* pristine Ir(111), band of the Ir-C stretch of CH2 bonded to C and Ir (one mode per cell) at the reacting site before the step Et* + H* → C2H6 (earlier: C2H6 dissociates at a bond to H), lateral cell size 1.0 nm²: r2SCAN+rVV10 (remark: such values missed their lab check in r2SCAN+rVV10) vibrational frequency in the harmonic approximation 482 cm⁻¹, harmonic band position after H → D exchange 436 cm⁻¹
* non-crystalline In–Ga–Zn oxide with [In]:[Ga]:[Zn] = 2:1:2, O atom (bonded to 2 In, 1 Ga and 1 Zn at 1.82 to 2.53 Å), quenched structure 5, no defects: HSE06 on r2SCAN geometries (remark: such values missed their lab check; a learned potential made the glass) ¹⁷O quadrupolar coupling constant C_Q 2.99 MHz
* a-In-Zn-O (cation ratio In:Zn = 1:2), Zn atom (with a share of the trapped electrons; neighbours O at 2.00, 2.00 and 2.15 Å; nearest metal Zn at 2.35 Å; 3.92 Å from the defect) at interstitial H (charge -1; as a hydroxyl; nearest metals Zn at 2.2 Å, In at 2.5 Å, Zn at 2.5 Å, Zn at 2.6 Å and Zn at 2.7 Å): DFT-r2SCAN (remark: such values missed their lab check; a learned potential made the glass; it may ionize in a larger cell; metals trap two of the electrons, and in HSE06 such forms are almost never as stable as charge +1; includes a lasting rearrangement of the glass; the sign means little, as η is near 1) electric quadrupole interaction constant C_Q(⁶⁷Zn) 19.5 MHz, η (EFG) 0.85
* the gas-phase protolysis Hf(NH2)3I + NH3 → Hf(NH2)4 + HI: r2SCAN-D4//ωB97X-D3(BJ) (remark: the same calculation in ωB97M-V missed its lab check on transition metals' reaction enthalpies) molar reaction enthalpy Δ_rH at T = 298 K 101.5 kJ/mol
* F-bearing amorphous Al₂O₃, rearranged, one impact of a neutral 25 eV Ar atom, at normal incidence, lateral offsets 0.41 Å from Al (1.6 Å down from the top) and 1.94 Å from O (0.8 Å down from the top), surface at 0 K, at F_max on the projectile: PBEsol on r2SCAN geometries (remark: not checked against measurements; one trajectory, not a mean; a learned potential made the glass) E_pot − E_pot(slab at rest, projectile at ∞) 13.13 eV
* antimony-doped R3m InGaZnO₄ with a dopant concentration of 3.1×10²¹ cm⁻³ (25% of the zinc sites), structure with Ga and Zn occupying different layers, periodically repeated neutral dopant, undoped r2SCAN lattice parameters, site symmetry 1, scalar-relativistic: TASK on r2SCAN geometries (remark: not checked against measurements; the host is distorted throughout the cell; another form is close in energy, and other methods may prefer it; its carriers are neither clearly free nor bound; the valence band edge is ill-defined) calculated center of gravity of the in-gap impurity band relative to the valence-band maximum 0.91 eV, calculated lowest energy of the dopant-induced band in the gap, referenced to the top of the valence band 0.44 eV, calculated E_top − E_VBM for the impurity band in the gap 1.10 eV, electron occupancy of the impurity band in the bandgap 100 %, dopant (Sb) contribution to the in-gap defect band 28 %, projection of the in-gap impurity band onto the atoms adjacent to Sb 56 %
* Mo/o-Hf₀.₅Zr₀.₅O₂/Mo stack in short circuit ((001)-oriented Pca2_1 film, (110)-oriented metal), 8 cation planes thick, ordered alloy, bcc Mo strained to fit the film, single domain, polarization counted from cubic fluorite, with Si in place of all the outermost cations at its top interface, polarized away from the top interface: LDA on r2SCAN+rVV10 geometries (remark: the same calculation in HSE06 missed its lab check) Φ_n (P pointing away from the interface) 1.40 eV
* polar orthorhombic (Pca21) Hf0.5Zr0.5O2 with Sn on 6.25% of the cation sites, (111) film at +2% biaxial strain, one quasi-random Hf15Zr15Sn2O64 cell, single domain, axis 1 the long one and 3 along the polarization as counted from fluorite: r2SCAN+rVV10 (remark: not checked against measurements) C44 86 GPa, C55 63 GPa, C66 110 GPa
* Ba-substituted polar orthorhombic HfO₂ with Ba on 6.25% of cation sites and 3.12% of the O sites vacant to compensate it, (001)-oriented film, ε = -2% (biaxial), one Hf₃₀Ba₂O₆₂ special quasirandom structure, monodomain, x1 along the long cell axis, x3 along P referenced to fluorite: DFT-PBEsol (remark: not checked against measurements) C44 89 GPa, C55 87 GPa, C66 120 GPa
* reaction Al(N(CH3)2)I* → AlI* + N(CH3)2* on Al/Cu-terminated η2-CuAl(001) (axes b < c < a): harmonic transition-state theory on RPBE//rev-vdW-DF2 (remark: a lower path, on which other bonds change too, may exist) log10(k_f/s⁻¹) at 200 °C 2.9, log10(k_f/s⁻¹) at 300 °C 4.8, log10(k_f/s⁻¹) at 400 °C 6.1, log10 of the reverse rate constant in s⁻¹ at 300 °C, per site at unit coverages 8.7
* amorphous Ga-Zn oxide (Ga:Zn = 1:1), O atom (bonded to 2 Ga and 1 Zn at 1.79 to 2.01 Å), defect-free, quenched sample 5: HSE06 on r2SCAN geometries (remark: such values missed their lab check; a learned potential made the glass) ¹⁷O quadrupolar coupling constant C_Q 4.75 MHz
* reaction CoCp2(g) + 3 Al(C2H5)3(g) → CoAl(s) + 2 AlCp(g) + 6 C2H4(g) + 3 C2H6(g) + 3/2 H2(g): ωB97M-V with measured sublimation enthalpies and rev-vdW-DF2's formation energy of the solid (remark: this method missed its lab check) 298 K reaction enthalpy 2.28 eV
* ordered Hf₀.₅Zr₀.₅O₂ [#7], tantalum-vacancy pair (TaHf–VO), polar orthorhombic phase, Hf and Zr in alternate (001) planes, charge -2, spin 1/2, on the O site with 1 Hf and 2 Zr at a mean 2.11 Å, about C1 symmetry, nucleus: Ta with 5 O at 2.04 to 2.38 Å and 1 Zr at 2.83 Å, part of the defect and with the most spin: DFT-HSE06 integrated spin magnetization in the atom's Voronoi volume 0.623 electrons, PAW-sphere s spin population of the atom 0.119 electrons, integrated d spin density inside the atomic PAW sphere 0.543 electrons, f-orbital spin population in the atom's PAW sphere 0.002 electrons
* Ti2AlC [P63/mmc], interstitial Ar, most stable site, Ar next to 2 Ti and 3 Al, host Al displaced off the lattice sites: DFT-r2SCAN Ar vibrational energy ħω (lowest of three modes, frozen host lattice) 25 meV, Ar vibrational energy ħω (middle of three modes, frozen host lattice) 25 meV, vibrational quantum hν of Ar in a rigid host (stiffest of three modes) 39 meV
* (2×1)-reconstructed Ge(100) surface with each dimer atom capped by a single F, etch step (*Ge)2GeF2 + H(g) → (*Ge)GeHF2 + *Ge• (H• breaking the Ge-Ge back bond; once the site has reacted with 1 F2), periodic slab with a lateral area of 1.28 nm²: HSE06-D3(BJ)//r2SCAN+rVV10 with a ωB97M-V cluster correction (remark: not checked against measurements) reaction energy from separated reactants to product -1.40 eV
* NiAl [#221], tensile axis [100], superimposed isotropic tension held at 2 GPa, remaining stresses relaxed, with the hydrostatically expanded crystal as the stress and strain reference: DFT-r2SCAN ε_trans along [010] at ε_axial = +15% -5.5 %, ε_trans along [010] at ε_axial = +17.5% -6.3 %, ε_trans along [010] at ε_axial = +20% -7.1 %, ε_trans along [010] at ε_axial = +22.5% -7.8 %, ε_trans along [010] at ε_axial = +25% -8.5 %, ε_trans along [010] at ε_axial = +27.5% -9.0 %
* monoclinic HfO₂, scandium-tin pair (ScHf–SnHf), q = 0, S = 1/2, approximately C1 symmetry: DFT-HSE06 total spin-up minus spin-down population of the Hf atoms -0.03 electrons, total spin-up minus spin-down population of the O atoms 1.04 electrons, total spin-up minus spin-down population of the Sc atoms -0.01 electrons, total spin-up minus spin-down population of the Sn atoms 0.00 electrons
* Si(111), with one H on each top Si atom, etch step (*Si)3Si(CH3) + H2O(g) → (*Si)2Si(CH3)(OH) + *SiH (H2O breaking the Si-Si back bond), 1.15 nm² cell: r2SCAN+rVV10 (remark: not checked against measurements) energy change on adsorption of the intact reactant (negative if bound) -0.13 eV, reaction energy from separated reactants to product 0.24 eV
* anatase TiO₂/GeO₂ (100) superlattice, 2 and 1 cation planes in turn, stress-free, space group Imma, the ideal anatase cell's axes: DFT-PBEsol (remark: not checked against measurements) lattice constant a 3.728 Å, unit-cell dimension b 3.774 Å, cell length c 9.464 Å, formula unit volume V_fu 33.29 Å3
* cubic Y₂O₃, vacancy-hydrogen pair (V_Y–Hᵢ), charge -2, C1 symmetry, local vibrational mode: the 2nd highest of 3 found about its light atoms, a bend or wag of H across its bond to O: DFT-r2SCAN vibrational frequency in the harmonic approximation 820 cm⁻¹, harmonic vibrational frequency with ¹⁸O substituted for ¹⁶O at an O site 0.97 Å from the defect H atom 818 cm⁻¹
* 4H-SiC(0001) with one OH on every top-layer Si atom, ordered monolayer of the aminosilane C15H35NOSi (O-H* + R-SiMe2(NMe2) → O-SiMe2R* + HNMe2, R = 11-hydroxyundecyl): optB88-vdW on rev-vdW-DF2 geometries (remark: this kind of calculation missed its lab check; on the hexagonally stacked one of this polytype's two terraces; at one density or more, the reference surface relaxed to a lower form) most stable coverage by energy per molecule (among 2.04, 2.44 and 3.05) 2.04 molecules/nm²
* beta-Ga2O3 [C2/m], C on O's site, charge -1, spin 1/2, on the O site with 3 Ga at a mean 1.87 Å, about Cs symmetry, nucleus: Ga with 1 C at 1.90 Å and 5 O at 1.97 to 2.24 Å, 1.9 Å from the atom with the most spin: DD-PBE0 on HSE06 geometries nuclear quadrupole coupling constant (NQCC) of gallium-69 -62.8 MHz, integrated spin magnetization in the atom's Voronoi volume 0.006 electrons
* a-In-Ga-O (cation ratio In:Ga = 3:1), O atom (bonded to 3 In; 1.70 Å from the defect) at interstitial H (charge -1; as a hydroxyl; nearest metals In at 2.6 Å, In at 2.6 Å, In at 3.0 Å, In at 3.0 Å and Ga at 3.2 Å): HSE06 on r2SCAN geometries (remark: such values missed their lab check; a learned potential made the glass; it may ionize in a larger cell; metals trap two of the electrons, and in HSE06 such forms are almost never as stable as charge +1; includes a lasting rearrangement of the glass) ¹⁷O quadrupolar coupling constant C_Q 3.52 MHz
* clean Au(111) surface after uptake of 4.6 Cl atoms/nm², lateral cell area of 0.87 nm²: rev-vdW-DF2//r2SCAN+rVV10 (remark: r2SCAN+rVV10 missed its lab check on level shifts) φ 6.01 eV, Φ(modified) − Φ(unmodified) 0.57 eV